Computed values

formula & space group & case & functional & remark & result \\
\hline
α-cristobalite SiO2(101) with 4.9 single silanols per nm² & - & Hf atom (in C2H8HfInO3; bonded to 3 O, and to 2 O of the surface) of the adsorbed product of the step Hf-O-H* + InMe3 → Hf-O-InMe2* + CH4 (earlier: HfCl4 binds at O-H and loses Cl as HCl, then H2O replaces the grafted group's Cl with OH, releasing HCl (three times)), coverage 0.61 per nm² & r2SCAN on r2SCAN+rVV10 geometries & the product may have lower forms & Bader atomic charge q(Hf) in the electronic ground state 2.60 e; Bader charge of Hf with the core hole (hole charge included) 2.75 e; ΔN_Bader of the adsorbate (core-hole state minus ground state, overestimates charge transfer) 0.31 \\
hydroxylated (111) surface of bixbyite-type In₂O₃ with a bridging OH coverage of 3.4 nm⁻² & - & Hf atom (in Cl3Hf; bonded to 3 Cl, and to 2 O of the surface) of the adsorbed product of the step O-H* + HfCl4 → O-HfCl3* + HCl, surface coverage 0.56 nm⁻² & r2SCAN on r2SCAN+rVV10 geometries & the product may have lower forms & Bader atomic charge q(Hf) in the electronic ground state 2.46 e; Bader charge of Hf with the core hole (hole charge included) 2.51 e; ΔN_Bader of the adsorbate (core-hole state minus ground state, overestimates charge transfer) 0.40 \\
surface-hydroxylated m-HfO₂(1̄11) (2.3 OH_t and 2.3 OH_br per nm²) & - & surface Hf atom (bonded to 6 O, and to Cl of the adsorbate; 1.6 Å below the adsorbate-free surface's top heavy atom; one of 2 alike) beside reacted SOCl2 (split into ClOS (on Hf and O) and Cl (on Hf)), surface coverage 0.76 nm⁻² & r2SCAN on r2SCAN+rVV10 geometries & other products may be lower & Bader atomic charge q(Hf) in the electronic ground state 2.65 e; Bader charge of Hf with the core hole (hole charge included) 2.79 e \\
hydroxylated m-ZrO₂(1̄11) at a bridging OH coverage of 4.5 nm⁻² & - & Hf atom (in C11H24HfN3; bonded to 3 N and 5 C, and to O of the surface) of reacted HfCp(NMe2)3 (turned into C11H24HfN3 (with H from the slab, on O)), surface coverage 0.75 nm⁻² & r2SCAN on r2SCAN+rVV10 geometries & other products may be lower & Bader atomic charge q(Hf) in the electronic ground state 2.37 e; Bader charge of Hf with the core hole (hole charge included) 2.34 e; ΔN_Bader of the adsorbate (core-hole state minus ground state, overestimates charge transfer) 0.17 \\
Mo(110) surface with a 1/2 ML (2×1) oxygen overlayer in threefold sites & - & Hf atom (in Cl3Hf; bonded to 3 Cl, and to 2 O and Mo of the surface) of the adsorbed product of the step HfCl4 → HfCl3* + Cl*, surface coverage 0.89 nm⁻² & r2SCAN on r2SCAN+rVV10 geometries & the product may have lower forms & Bader atomic charge q(Hf) in the electronic ground state 2.34 e; Bader charge of Hf with the core hole (hole charge included) 2.20 e; ΔN_Bader of the adsorbate (core-hole state minus ground state, overestimates charge transfer) 0.99 \\
bare, unpassivated (110) GaAs & - & Hf atom (in Cl3Hf; bonded to 3 Cl, and to As of the surface) of the adsorbed product of the step HfCl4 → HfCl3* + Cl*, surface coverage 0.74 nm⁻² & r2SCAN on r2SCAN+rVV10 geometries & the product may have lower forms & Bader atomic charge q(Hf) in the electronic ground state 2.16 e \\
HfSiO4 & I41/amd & vacancy of Hf, charge 0 & DFT (r2SCAN) & - & mean Bader charge on 2 Hf atoms at 3.6 Å from the defect centre 2.72 e; mean Bader charge on 2 Si atoms at 3.6 Å from the defect centre 3.18 e; q_Bader(Hf) for one atom 3.7 Å from the defect center 2.71 e \\
orthorhombic Hf₀.₅Zr₀.₅O₂ capacitor with W(001) electrodes & - & Hf atom (bonded to 4 O at 2.08 to 2.24 Å and 1 W at 2.80 Å; 2.5 Å into the orthorhombic Hf0.5Zr0.5O2 from the electrode's outer plane that the polarization points towards) in a stack & DFT (r2SCAN) & one small model of the interface & net atomic charge of Hf from Bader analysis of the ground state 2.02 e; increase in electron population on the core-hole atom from states within about 1 eV of the Fermi energy 0.69 \\
β-Si₃N₄(101̄0) termination carrying 4.5 NH₂ + 4.5 NH per nm² & - & Hf atom (in Cl3Hf; bonded to 3 Cl, and to 2 N of the surface) of the adsorbed product of the step N-H* + HfCl4 → N-HfCl3* + HCl, surface coverage 0.76 nm⁻² & r2SCAN on r2SCAN+rVV10 geometries & the product may have lower forms & Bader atomic charge q(Hf) in the electronic ground state 2.40 e \\
bare Si(100), with buckled dimers (p(2×2)) & - & Hf atom (in Cl2Hf; bonded to 2 Cl, and to 3 Si of the surface) of reacted HfCl4 (split into Cl2Hf (on Si) and 2 × Cl (on Si)), coverage 0.85 per nm² & r2SCAN on r2SCAN+rVV10 geometries & other products may be lower & Bader atomic charge q(Hf) in the electronic ground state 1.88 e \\
monoclinic HfO₂(001) slab confined between the (001) faces of two TaC electrodes & - & Hf atom (bonded to 7 O at 2.06 to 2.37 Å; 5.5 Å into the monoclinic HfO2(001) from the electrode's outer plane) in a stack & DFT (r2SCAN) & one small model of the interface & net atomic charge of Hf from Bader analysis of the ground state 2.71 e \\
HfZrO4 & Pc & vacancy of O next to a vacancy of O, polar orthorhombic phase, Hf and Zr in alternate (001) planes, charge 0, on the O site with 2 Hf at 2.12 to 2.24 Å and 2 Zr at 2.15 to 2.26 Å & DFT (r2SCAN) & the vacancy's electrons may be shared out unevenly & q_Bader(Hf) for one atom 1.7 Å from the defect center 2.14 e; q_Bader(Zr) for one atom 1.7 Å from the defect center 1.87 e; q_Bader(O) for one atom 2.3 Å from the defect center -1.35 e; mean Bader charge on 2 O atoms at 2.7 Å from the defect centre -1.36 e; mean Bader charge on 2 O atoms at 2.9 Å from the defect centre -1.36 e; q_Bader(Zr) for one atom 2.9 Å from the defect center 2.09 e \\
orthorhombic Hf0.5Zr0.5O2 between TiN(111) electrodes with 5.6 more O per nm² & - & Hf atom (bonded to 6 O at 2.07 to 2.48 Å and 1 C at 2.12 Å; bonded to the added C; 2.8 Å into the orthorhombic Hf0.5Zr0.5O2 from the electrode's outer plane that the polarization points towards) at C on O's site (1.4 Å outside the electrode's outer plane that the polarization points towards) in a stack & DFT (r2SCAN) & one small model of the interface; the oxide has a head-to-head domain wall & net atomic charge of Hf from Bader analysis of the ground state 2.52 e; increase in electron population on the core-hole atom from states within about 1 eV of the Fermi energy 0.45 \\
bare hexagonal La₂O₃(0001) surface & - & Hf atom (in C6H18HfN3; bonded to 3 N, and to 2 O of the surface) of the adsorbed product of the step Hf(NMe2)4 → Hf(NMe2)3* + NMe2*, surface coverage 0.83 nm⁻² & r2SCAN on r2SCAN+rVV10 geometries & the product may have lower forms & Bader atomic charge q(Hf) in the electronic ground state 2.42 e \\
hydroxylated anatase TiO₂(001) surface (4.7 terminal OH/nm²) & - & Hf atom (in C11H24HfN3; bonded to 3 N and 5 C, and to O of the surface) of reacted HfCp(NMe2)3 (turned into C11H24HfN3 (with H from the slab, on O)), surface coverage 0.78 nm⁻² & r2SCAN on r2SCAN+rVV10 geometries & the real surface's full reconstruction is left out; other products may be lower & Bader atomic charge q(Hf) in the electronic ground state 2.33 e; Bader charge of Hf with the core hole (hole charge included) 2.29 e; ΔN_Bader of the adsorbate (core-hole state minus ground state, overestimates charge transfer) 0.14 \\
MIM structure with a monoclinic HfO₂(010) dielectric and TiN(001) electrodes & - & Hf atom (bonded to 6 O at 1.99 to 2.26 Å and 1 N at 2.69 Å; 2.7 Å into the monoclinic HfO2(010) from the electrode's outer plane) in a stack & DFT (r2SCAN) & one small model of the interface; the stack has a lower, rebuilt form & net atomic charge of Hf from Bader analysis of the ground state 2.71 e; increase in electron population on the core-hole atom from states within about 1 eV of the Fermi energy 0.51 \\
clean (110) surface of tungsten & - & Hf atom (in C10H9ClHf; bonded to 10 C and Cl, and to 3 W of the surface) of reacted HfCp2Cl2 (split into C10H9ClHf (on W), H (on W) and Cl (on W)), surface coverage 0.88 nm⁻² & r2SCAN on r2SCAN+rVV10 geometries & other products may be lower & Bader atomic charge q(Hf) in the electronic ground state 1.80 e; Bader charge of Hf with the core hole (hole charge included) 1.43 e; ΔN_Bader of the adsorbate (core-hole state minus ground state, overestimates charge transfer) 1.15 \\
AlRu & Pm3̄m & hafnium on an aluminum site at an antiphase domain boundary lying on (112), R = 1/2[111̄], after in-plane sliding away from the ideal structure & DFT (r2SCAN) & - & Bader charge on Hf at the site closest to the fault plane 1.41 e; distance between hafnium and its closest atom, for Hf on the site nearest the fault plane 2.584 Å; net atomic charge of Hf from Bader analysis, far from the fault 1.62 e; Hf nearest-neighbour distance far from the fault plane 2.649 Å; relaxation volume at a bulk-like site far from the fault plane 7.8 Å3 \\
HfO₂ (amorphous) between the (111) faces of two platinum electrodes & - & Hf atom (bonded to 5 O at 2.02 to 2.19 Å and 2 Pt at 2.63 to 3.39 Å; 2.3 Å into the amorphous HfO2 from the electrode's outer plane) in a stack & DFT (r2SCAN) & one small model of the interface; the stack has a lower, rebuilt form & net atomic charge of Hf from Bader analysis of the ground state 2.54 e; increase in electron population on the core-hole atom from states within about 1 eV of the Fermi energy 0.11 \\
Al₃Ti & I4/mmm & hafnium atom occupying a titanium lattice site & DFT (r2SCAN) & - & Bader charge on Hf 0.65 e; atomic magnetic moment of hafnium 0.0 Bohr magnetons; defect relaxation volume 5.8 Å3; minimum Hf-Al distance 2.76 Å \\
Hf single atom on pristine 1H-phase WS₂ monolayer, free-standing & - & in its adsorbed configuration & r2SCAN+rVV10 & - & Bader charge of Hf 1.08 e; site-projected moment of Hf (Hirshfeld scheme) 2.04 Bohr magnetons; total magnetisation 4 Bohr magnetons; minimum Hf–S distance 2.43 Å; minimum Hf–W distance 3.21 Å \\
hafnium interstitial in amorphous WN & - & initially placed in the largest voids and relaxed, averaged over sites & DFT (r2SCAN) & a learned potential made the glass & QB(Hf) at the TS of the lowest-Ea hop 2.12 e; Bader volume of Hf at the saddle point of the lowest-barrier hop 11.8 Å3; local magnetic moment of Hf at the transition state of the lowest-barrier jump 0.0 Bohr magnetons; Hf nearest-neighbor distance in the transition state of the easiest hop 2.12 Å \\
Rh & Fm3̄m & hafnium diffusion by exchange with a vacancy, substitutional on the Rh site, paired with V_Rh & DFT (r2SCAN) & - & QB(Hf, TS) from Bader charge analysis 1.78 e; transition-state hafnium magnetic moment 0.0 Bohr magnetons; relaxation volume at the saddle point 3.5 Å3; d_min(Hf-Rh) at the TS 2.64 Å \\